HISS predicts that an Os-on-Hf substitution in monoclinic hafnium(IV) oxide (spin state with total moment 3 μB for defect charge +1 and 2 μB for defect charge 0) has a configuration coordinate displacement ΔQ for the +1/0 transition of 1.59 amu^½ Å and a peak atomic displacement for the +1/0 charge-state pair of 0.13 Å.
DD-r2SCAN gives an O-site vacancy in beta-gallium sesquioxide [C2/m] (O site type: 4 × Ga at mean 2.01 Å, spin polarization 0 μB at q = +2 and 1 μB at q = +1, metastable minimum used for q = +1) (remark: one charge is never the lowest (negative U)) a configuration coordinate displacement ΔQ for the +2/+1 transition of 2.97 amu^½ Å and a peak atomic displacement for the +2/+1 charge-state pair of 0.18 Å.
HSE06 hybrid DFT predicts that an Al-on-In substitution in bixbyite diindium trioxide [Ia-3] (In site type: 6 × O at mean 2.18 Å, spin polarization 1 μB at q = +1 and 0 μB at q = 0, metastable minimum used for q = +1) has a configuration coordinate displacement ΔQ for the +1/0 transition of 2.68 amu^½ Å and a peak atomic displacement for the +1/0 charge-state pair of 0.17 Å.
DD-r2SCAN predicts that the complex formed by a Ca-on-Ga substitution and a H interstitial defect in hexagonal gallium mononitride (spin state with total moment 1 μB for defect charge +1 and 0 μB for defect charge 0) has a configuration coordinate displacement ΔQ for the +1/0 transition of 1.95 amu^½ Å and a peak atomic displacement for the +1/0 charge-state pair of 0.15 Å.
r2SCAN meta-GGA gives In on Si's site in 4H-SiC [P63mc] (on the hexagonal site of Si, net spin 1 μB at charge 0 and 0 μB at charge -1) a configuration coordinate displacement ΔQ for the 0/-1 transition of 0.33 amu^½ Å and a peak atomic displacement for the 0/-1 charge-state pair of 0.02 Å.
DD-r2SCAN gives interstitial N in InGaZnO4 [P2/m] (with its cations ordered, net spin 2 μB at charge +1 and 1 μB at charge 0, in a metastable form at charge +1) (remark: one charge is never the lowest (negative U)) a configuration coordinate displacement ΔQ for the +1/0 transition of 3.32 amu^½ Å and a peak atomic displacement for the +1/0 charge-state pair of 0.18 Å.
HSE06 hybrid DFT predicts that H_i close to the Ge(001)–GeO2 boundary (4.2 Å into Ge, measured from interface 1, 2 Ge bonds (q = +1), 1 Ge bonds (q = -1)) (remark: one site in one model; its rebonding leaves an atom further out short of a bond; this method missed its lab check; includes rebonding) has a configuration coordinate displacement ΔQ for the +1/-1 transition of 10.5 amu^½ Å.
HISS predicts that a Rh interstitial defect in beta-trisilicon tetranitride [P6_3/m] (spin state with total moment 1 μB for defect charge -2 and 0 μB for defect charge -3) (remark: one charge is never the lowest (negative U); the same atoms are lower as another defect) has a configuration coordinate displacement ΔQ for the -2/-3 transition of 2.05 amu^½ Å and a peak atomic displacement for the -2/-3 charge-state pair of 0.27 Å.
HSE06 hybrid DFT gives an O vacancy close to the interface between SiO2 and 4H-SiC(1-100) (interface 2, depth 2.6 Å into a-SiO2, 2 silicon neighbors) (remark: one site in one model; this method missed its lab check; includes rebonding) a configuration coordinate displacement ΔQ for the +2/0 transition of 8.4 amu^½ Å.
HSE06 hybrid DFT gives an O vacancy near the interface of SiO2 on Si(110) (3.5 Å into the amorphous SiO2 from interface 1, at a site bonded to 2 Si) (remark: one site in one model; one charge is only metastable; this method missed its lab check; includes rebonding) a configuration coordinate displacement ΔQ for the +1/0 transition of 11.3 amu^½ Å.
HISS predicts that a N interstitial defect in c-elemental silicon (μ_tot(q = 0) = 1 μB, μ_tot(q = -1) = 0 μB, q = -1 in a metastable atomic configuration) has a configuration coordinate displacement ΔQ for the 0/-1 transition of 2.56 amu^½ Å and a peak atomic displacement for the 0/-1 charge-state pair of 0.30 Å.
r2SCAN meta-GGA gives N at a substitutional site in diamond-cubic germanium (spin state with total moment 0 μB for defect charge +1 and 1 μB for defect charge 0) a configuration coordinate displacement ΔQ for the +1/0 transition of 0.76 amu^½ Å and a peak atomic displacement for the +1/0 charge-state pair of 0.02 Å.
DD-r2SCAN predicts that an O-site vacancy in ordered Hf0.5Zr0.5O2 [Pc] (O site, 2 Hf + 1 Zr neighbours at a mean 2.11 Å, net moment 0 μB at charge +2 and 1 μB at charge +1) has a configuration coordinate displacement ΔQ for the +2/+1 transition of 3.46 amu^½ Å and a peak atomic displacement for the +2/+1 charge-state pair of 0.20 Å.
r2SCAN meta-GGA predicts that Hg on Al's site in wurtzite AlN [P63mc] (net spin 2 μB at charge +1 and 1 μB at charge 0) has a configuration coordinate displacement ΔQ for the +1/0 transition of 1.66 amu^½ Å and a peak atomic displacement for the +1/0 charge-state pair of 0.10 Å.
HSE06 hybrid DFT predicts that an interface-adjacent H interstitial at the coherent Al0.25Ga0.75N/GaN(0001) heterointerface (0.1 Å into the Al0.25Ga0.75N from interface 2, the N face, (000-1), of GaN against Al0.25Ga0.75N, bonded to 1 Ga + 1 N at charge +1, bonded to 1 Al + 2 Ga at charge -1) (remark: one site in one model; its depth differs with its charge; this method missed its lab check; includes rebonding) has a configuration coordinate displacement ΔQ for the +1/-1 transition of 7.5 amu^½ Å.
HSE06 hybrid DFT gives interstitial-type H defect near the boundary of non-crystalline Al2O3 on non-crystalline SiO2 (5.1 Å from interface 1 in a-SiO2, bonded to 1 O for q = +1 and to 1 Si for q = -1) (remark: one site in one model; a metastable level; its depth differs with its charge; this method missed its lab check; includes rebonding) a configuration coordinate displacement ΔQ for the 0/-1 transition of 11.7 amu^½ Å.